Calculated properties

A thin (110)-oriented layer of CoFe (slab thickness of about 8 Å) was studied in WC, where its density of states within about 0.2 eV of the Fermi energy equals 0.690 states/eV per atom, its spin polarisation in the vicinity of the Fermi level equals -54.28 % and its largest local magnetic moment (spin contribution) equals 2.823 Bohr magnetons. Within SOGGA, the (100) surface of tetragonal Ni4Cu3Zn [#139] (9.9 Å thick film) (remark: doubtful: it includes the strain energy of another functional's geometry) is found to have a specific surface energy of 2.21 J m-2. YSc3Al4O12 [Pm] was studied in DFT (PBEsol), where its E_f equals -3.37 eV atom⁻¹. Within DFT (PBEsol), the (010) surface of monoclinic PdAg4Sn [#12] (6.4 Å thick film) is found to have a density of states within about 0.2 eV of the Fermi energy of 0.361 states/eV per atom. The (001) surface of monoclinic strontium tellurate (SrTeO4) [#15] (4.1 Å thick film) was studied in r2SCAN meta-GGA (remark: doubtful: it includes the strain energy of another functional's geometry), where its specific surface energy equals 0.57 J m-2. Within HSE06 hybrid DFT, orthorhombic MgSe2 [#58] is found to have a computed largest spacing between adjacent energy levels near the Fermi level of 2.013 eV and a computed gap between the highest occupied and lowest unoccupied levels of 2.013 eV. A 2D sheet of TiS2I2 was studied in r2SCAN meta-GGA, where its ionization potential equals 6.12 eV. Within DFT (PBEsol), orthorhombic YLu3S3O4 [#38] is found to have an E_f of -2.92 eV atom⁻¹. Ir-site Er in tetragonal iridium oxide (IrO2) [#136] (1/8 substitution) was studied in DFT (PBEsol), where its unit-cell edge length a equals 4.542 angstrom, its c-axis lattice parameter equals 3.176 angstrom, its mean distance between the dopant and its 6 nearest neighbours equals 2.124 angstrom and its change in cell volume per atom equals 3.892 %. Mo-site Ag in scheelite-type barium molybdate (1/4 substitution) was studied in MVS, where its computed gap between the highest occupied and lowest unoccupied levels equals 0.000 eV. Within PET-OMAD-S (machine-learned potential), monoclinic Zr6CN5 [#12] is found to have an E_f of -1.83 eV atom⁻¹. Within r2SCAN meta-GGA, Cu-site Ni in cubic CoCuAl [#216] (1/16 substitution) (remark: doubtful: the cells may be in different spin or electronic states, so their differences needn't come from the stated change) is found to have a substitutional energy of -5.79 eV.